{"compound": "amorphous InGaZnO4 generated with a cooling rate of 270 K/ps", "system": "O atom (bonded to 4 In; 3.43 Å from the defect) at interstitial H (charge -1; as H on metal; nearest metals In at 1.8 Å, In at 1.9 Å, In at 2.6 Å, Zn at 3.2 Å and In at 3.6 Å)", "method": "HSE06 on r²SCAN geometries", "remark": "such values missed their lab check; a learned potential made the glass; usually not the lowest form at this charge", "NQCC C_Q for ¹⁷O [MHz]": -1.42}